Computed values

Q: What does r2SCAN give for the 24 Zn atoms in amorphous form of InGaZnO4 (pristine structure from quench run 5) (remark: not checked against measurements; a learned potential made the glass)?
A: The mean initial-state ΔEB(Zn 1s) for the 13 sites with Zn–O coordination number 4 (zero at the mean of all Zn sites) is 0.04 eV and the mean initial-state ΔEB(Zn 1s) for the 10 sites with Zn–O coordination number 5 (zero at the mean of all Zn sites) is -0.03 eV.